DFT results

[GGA-PBEsol] Fe at the Σ19 symmetric tilt grain boundary of bcc Mo with boundary plane (116) and tilt axis [1-10], area per solute atom of 0.61 nm² (remark: the same calculation in r2SCAN missed its lab check): segregation energy from a substitutional site in bulk Mo (negative if bound) (most stable site) = -1.43 eV
[r²SCAN] interfacial Fe at coincident Mo(001)/TiN(001), substitutional at the most loosely packed Mo site, 0.79 nm² per solute, 8:9 supercell matching, rotation 45°, in-plane strain in TiN of -0.7% and -0.7% (remark: not checked against measurements; an idealized interface, with no sites tried inside the TiN): segregation energy from a substitutional site in bulk Mo (negative if bound) = 0.29 eV